Calculated properties

compound & space group & functional & volume [Å³ per atom] \\
\hline
(CNCl)2(CO2) & P-3m1, no. 164 & r2SCAN+D4 & 18.3 \\